Computed values

Si2N2O (disilicon dinitride oxide) (space group No. 44)
functional: r2SCAN meta-GGA
formation energy from the elements: -1.8 eV/atom
expt.: Si2N2O (sinoite, Cmc21): formation enthalpy = -887.5 kJ/mol, or -1.84 eV/atom (298.15 K)

NiPtFe2B2 (space group No. 42)
functional: revPBE
remark: doubtful: it includes the strain energy of another functional's geometry
formation energy from the elements: -0.2 eV/atom

LaAlGe (space group I41md)
functional: DFT (PBE)
formation energy from the elements: -0.7 eV/atom

Ti2VS4Se2 (space group P3m1)
functional: r2SCAN meta-GGA
remark: doubtful: it includes the strain energy of another functional's geometry
formation energy from the elements: -1.2 eV/atom

YSc2InN4 (space group Cccm)
functional: DFT (PBEsol)
formation energy from the elements: -1.4 eV/atom

A15 Ta3Au (space group Pm-3n)
functional: SevenNet-0 (machine-learned potential)
formation energy from the elements: -0.1 eV/atom

Zn2Cd2MgO5 (space group No. 160)
functional: MACE-MPA-0 (machine-learned potential)
formation energy from the elements: -1.6 eV/atom

AlSbP2Br2 (space group No. 10)
functional: DFT (PBE)
formation energy from the elements: -0.2 eV/atom